First-principles data

1. Ga2Al2ZnCdO8 in #12: RPBE (remark: doubtful: it includes the strain energy of another functional's geometry) mixing energy relative to CdZnGa4O8 and CdZnAl4O8 in the C2/m structure 6.467 meV per atom